{"compound": "La4RuGa", "space_group": "C2/c", "method": "DFT (r2SCAN)", "formation energy [eV per atom]": -0.39}
{"compound": "Cs3Bi2PuTe6", "space_group": "C2/m", "method": "r2SCAN+rVV10", "occupation n_5p per Cs atom": 6.0, "centroid of the occupied Cs 5p PDOS (E_VBM = 0) [eV]": -8.87, "occupation n_6s per Bi atom": 2.0, "centroid of the occupied Bi 6s PDOS (E_VBM = 0) [eV]": -10.51, "occupation n_6p per Bi atom": 2.5, "occupation n_6d per Pu atom": 2.0}
{"compound": "Cu3B2P2O9(HPO4)(OH)2", "space_group": "Cc", "method": "DFT (r2SCAN)", "formation energy [eV per atom]": -1.83}
{"compound": "La2Ru", "space_group": "Pnma", "method": "DFT (r2SCAN)", "average La Bader charge [e]": 0.97, "average Ru Bader charge [e]": -1.94}
{"compound": "Ca2CuF6", "space_group": "Cmce", "method": "DFT (r2SCAN)", "elastic tensor component C11 [GPa]": 178, "elastic tensor component C12 [GPa]": 55.4, "elastic tensor component C13 [GPa]": 55.4, "elastic tensor component C22 [GPa]": 137, "elastic tensor component C23 [GPa]": 53.0, "elastic tensor component C33 [GPa]": 139}
{"compound": "SnSb2Te3", "space_group": "P-3m1", "method": "r2SCAN+rVV10", "EFG tensor eigenvalue Vzz for Sn [×10²¹ V/m²]": 0.47, "ηQ(Sn)": 0.00}
{"compound": "Cs2UI6", "space_group": "Fm-3m", "method": "r2SCAN+U", "occupation n_5p per Cs atom": 6.0, "centroid of the occupied Cs 5p PDOS (E_VBM = 0) [eV]": -7.57, "occupation n_6d per U atom": 2.4, "occupation n_5f per U atom": 2.8, "centroid of the occupied U 5f PDOS (E_VBM = 0) [eV]": -0.62, "occupation n_5p per I atom": 5.3}
{"compound": "La2Rh4GaSi3", "space_group": "P-4m2", "method": "DFT (r2SCAN)", "EFG tensor eigenvalue Vzz for La [×10²¹ V/m²]": 5.43, "ηQ(La)": 0.45, "magnitude of CQ(La) [MHz]": 27.0, "highest-frequency La NQR line [MHz]": 5.67, "EFG tensor eigenvalue Vzz for Ga [×10²¹ V/m²]": -2.35, "ηQ(Ga)": 0.00}
{"compound": "ordered W0.5Mo0.5C", "space_group": "Pmm2", "method": "DFT (r2SCAN)", "closest W–C contact distance [Å]": 2.19, "closest Mo–C contact distance [Å]": 2.20}
{"compound": "RbAuI2Br", "space_group": "C2/m", "method": "r2SCAN+rVV10 shifted to the HSE06 gap", "refractive index at 589 nm for light polarized along b": 1.17, "RI at 589 nm (along c)": 1.15, "RI (589 nm, ⊥ bc plane)": 2.35}
{"compound": "Mo2RuB2", "space_group": "Pnnm", "method": "DFT (r2SCAN)", "formation energy [eV per atom]": -0.41}
{"compound": "MgNiF6", "space_group": "R-3m", "method": "r2SCAN+U+rVV10", "electron effective mass mn* (density of states) [m_e]": 5.7, "effective density of states in the conduction band at 300 K [per cm³]": 3.4e+20, "energy separation to the next conduction band [eV]": 0.00, "effective mass of a hole (m*h) [m_e]": 9.9, "density of states effective mass of holes [m_e]": 8.3, "effective density of states at the valence band edge at 300 K [per cm³]": 6e+20}
{"compound": "AuCrS2", "space_group": "R-3m", "method": "r2SCAN shifted to the HSE06 gap", "zero-frequency electronic refractive index": 2.91, "high-frequency dielectric constant": 8.48, "refractive index at a wavelength of 589 nm": 3.25, "long-wavelength refractive-index anisotropy": 0.228, "optical birefringence at 589 nm": 0.205, "energy at which direct absorption first reaches 1 per micrometre [eV]": 2.66}
{"compound": "Cu2SnTe3", "space_group": "Cc", "method": "r2SCAN+rVV10", "3d-projected local density of states at the Fermi level per eV per copper atom": 0.036, "5s-projected local density of states at the Fermi level per eV per tin atom": 0.027, "5p-projected local density of states at the Fermi level per eV per tin atom": 0.007, "5s-projected local density of states at the Fermi level per eV per tellurium atom": 0.002, "5p-projected local density of states at the Fermi level per eV per tellurium atom": 0.066}
{"compound": "cesium antimony iodide", "space_group": "P-3m1", "method": "r2SCAN+rVV10", "CBM effective mass [m_e]": 0.28}
{"compound": "KYNb6Br18", "space_group": "R3", "method": "r2SCAN+rVV10", "EFG tensor eigenvalue Vzz for K [×10²¹ V/m²]": 0.184, "ηQ(K)": 0.00, "magnitude of CQ(K) [MHz]": 0.269, "highest-frequency K NQR line [MHz]": 0.134, "EFG tensor eigenvalue Vzz for Y [×10²¹ V/m²]": -0.21, "ηQ(Y)": 0.00}
{"compound": "Nb13In3", "space_group": "Amm2", "method": "DFT (r2SCAN)", "G-modulus [GPa]": 42.0, "modulus of elasticity [GPa]": 116, "Poisson's ratio ν": 0.38, "calculated density [g/cc]": 8.62, "hydrostatic bulk modulus [GPa]": 156, "elastic anisotropy index Aᵁ": 0.06}
{"compound": "Ba3Au", "space_group": "P4/mmm", "method": "DFT (r2SCAN)", "DOS at the Fermi level (SOC included) [per eV per atom]": 0.75}
{"compound": "NbHPo2", "space_group": "R3m", "method": "r2SCAN+rVV10", "magnitude of CQ(H) [MHz]": 0.029, "highest-frequency H NQR line [MHz]": 0.022}
{"compound": "La2Te5O13", "space_group": "P-1", "method": "r2SCAN with spin–orbit coupling", "SOC-induced valence-band spin splitting [meV]": 0.00, "k-linear spin-splitting coefficient of the valence band [eV Å]": 0.00, "magnitude of the conduction-band spin splitting [meV]": 0.00, "linear spin-splitting coefficient of the conduction band [eV Å]": 0.00}
{"compound": "RbCuBeSe2", "space_group": "Cmme", "method": "DFT (r2SCAN)", "volume per atom [Å^3/atom]": 23.9}
{"compound": "PtCu3Au", "space_group": "C2/c", "method": "DFT (r2SCAN)", "reflectivity for light of wavelength 450 nm [%]": 56, "reflectivity for light of wavelength 550 nm [%]": 60, "reflectivity for light of wavelength 633 nm [%]": 64, "reflectivity for light of wavelength 650 nm [%]": 65}
{"compound": "BaPd4Ag2", "space_group": "I4/mmm", "method": "DFT (r2SCAN)", "5d-projected local density of states at the Fermi level per eV per barium atom": 0.34, "4d-projected local density of states at the Fermi level per eV per palladium atom": 0.27, "4d-projected local density of states at the Fermi level per eV per silver atom": 0.046}
{"compound": "LuSeAt", "space_group": "Pmmn", "method": "r2SCAN+rVV10", "centroid of the occupied At 6p PDOS (E_VBM = 0) [eV]": -1.59}